{"formula": "BiSbScFeO6", "sg": "R3", "xc": "SCAN", "remark": "doubtful: it includes the strain energy of another functional's geometry", "ΔE_mix vs. R3 Bi2ScFeO6 and R3 Sb2ScFeO6 [meV atom⁻¹]": 9.645}